DFT results

C4H10N8O6 in P-1, triclinic | r2SCAN+rVV10 | Bader partial charge averaged over C sites 1.45 e | Bader partial charge averaged over H sites 0.54 e | Bader partial charge averaged over O sites -0.79 e | Bader partial charge averaged over N sites -0.80 e
Y8PtZn2 in C2/m, monoclinic | r2SCAN | calculated energy band gap 0.0 eV